Calculated properties

Formula  Case  Method  Remark  Result
adsorbed layer of atomic carbon on MoSi₂(110) (tetragonal phase, Mo/Si-terminated)  supercell area of 1.25 nm²  r²SCAN+rVV10//rev-vdW-DF2  not checked against measurements; lies above a mixture of thinner and denser layers in rev-vdW-DF2  average formation energy per adsorbate at a coverage of 4.8 nm⁻², relative to gas-phase CH₄ and H₂ 2.09 eV
P adatom overlayer on Rh(211)  supercell area of 1.07 nm²  rev-vdW-DF2  -  average formation energy per adsorbate at a coverage of 0.9 nm⁻², relative to gas-phase PH₃ and H₂ -2.93 eV; average formation energy per adsorbate at a coverage of 3.7 nm⁻², relative to gas-phase PH₃ and H₂ -2.77 eV; average formation energy per adsorbate at a coverage of 5.6 nm⁻², relative to gas-phase PH₃ and H₂ -2.58 eV; average formation energy per adsorbate at a coverage of 7.5 nm⁻², relative to gas-phase PH₃ and H₂ -2.35 eV; average formation energy per adsorbate at a coverage of 9.4 nm⁻², relative to gas-phase PH₃ and H₂ -2.08 eV; average formation energy per adsorbate at a coverage of 11.2 nm⁻², relative to gas-phase PH₃ and H₂ -1.83 eV